Compound & Symmetry & Functional & Result \\
\hline
BaFeAl₃ & Pm3̄m & r²SCAN & interband imaginary permittivity ε″ at 3 eV 17; interband imaginary permittivity ε″ at 5 eV 7.0 \\
Pd₇Bi₃ & C2/m & r²SCAN & interband imaginary permittivity ε″ at 0.5 eV 94; interband imaginary permittivity ε″ at 0.75 eV 67; interband imaginary permittivity ε″ at 1 eV 45; interband imaginary permittivity ε″ at 1.25 eV 35; interband imaginary permittivity ε″ at 1.5 eV 29; interband imaginary permittivity ε″ at 2 eV 24 \\
Mg₂AgGa₃ & Fmmm & r²SCAN & interband imaginary permittivity ε″ at 3 eV 12; interband imaginary permittivity ε″ at 5 eV 2.9 \\
SrMg6Ni6 & Immm & r²SCAN & interband imaginary permittivity ε″ at 3 eV 15; interband imaginary permittivity ε″ at 5 eV 3.7 \\
ZrAs & R3m & r²SCAN & interband imaginary permittivity ε″ at 0.5 eV 31; interband imaginary permittivity ε″ at 0.75 eV 50; interband imaginary permittivity ε″ at 1 eV 40; interband imaginary permittivity ε″ at 1.25 eV 30; interband imaginary permittivity ε″ at 1.5 eV 25; interband imaginary permittivity ε″ at 2 eV 16 \\
Ca2Pd17 & R-3m & r²SCAN & interband imaginary permittivity ε″ at 0.5 eV 103; interband imaginary permittivity ε″ at 0.75 eV 70; interband imaginary permittivity ε″ at 1 eV 44; interband imaginary permittivity ε″ at 1.25 eV 33; interband imaginary permittivity ε″ at 1.5 eV 25; interband imaginary permittivity ε″ at 2 eV 18 \\
CaPdGa₃ & Cmcm & r²SCAN & interband imaginary permittivity ε″ at 0.5 eV 47; interband imaginary permittivity ε″ at 0.75 eV 48; interband imaginary permittivity ε″ at 1 eV 43; interband imaginary permittivity ε″ at 1.25 eV 32; interband imaginary permittivity ε″ at 1.5 eV 26; interband imaginary permittivity ε″ at 2 eV 23 \\
Zr₅Rh₂In₄ & Pbam & r²SCAN & interband imaginary permittivity ε″ at 3 eV 16; interband imaginary permittivity ε″ at 5 eV 10 \\
NbMo & Pm3̄m & r²SCAN & interband imaginary permittivity ε″ at 0.5 eV 47; interband imaginary permittivity ε″ at 0.75 eV 32; interband imaginary permittivity ε″ at 1 eV 27; interband imaginary permittivity ε″ at 1.25 eV 29; interband imaginary permittivity ε″ at 1.5 eV 27; interband imaginary permittivity ε″ at 2 eV 19 \\
Y₂ZrAs₃ & I4/mmm & r²SCAN & interband imaginary permittivity ε″ at 0.5 eV 5.7; interband imaginary permittivity ε″ at 0.75 eV 3.8; interband imaginary permittivity ε″ at 1 eV 5.6; interband imaginary permittivity ε″ at 1.25 eV 7.3; interband imaginary permittivity ε″ at 1.5 eV 7.9; interband imaginary permittivity ε″ at 2 eV 8.1 \\
HfV₂Al₄ & I4/mmm & r²SCAN & interband imaginary permittivity ε″ at 0.5 eV 55; interband imaginary permittivity ε″ at 0.75 eV 36; interband imaginary permittivity ε″ at 1 eV 25; interband imaginary permittivity ε″ at 1.25 eV 23; interband imaginary permittivity ε″ at 1.5 eV 26; interband imaginary permittivity ε″ at 2 eV 24 \\
Zn3Ga & I4/mmm & r²SCAN & interband imaginary permittivity ε″ at 0.5 eV 68; interband imaginary permittivity ε″ at 0.75 eV 65; interband imaginary permittivity ε″ at 1 eV 32; interband imaginary permittivity ε″ at 1.25 eV 14; interband imaginary permittivity ε″ at 1.5 eV 8.9; interband imaginary permittivity ε″ at 2 eV 11 \\